{"formula": "FeCoB", "sg": "#69", "xc": "DFT (PBEsol)", "a-axis lattice constant [Å]": 4.130, "unit-cell edge length b [Å]": 6.944, "unit-cell edge length c [Å]": 7.128}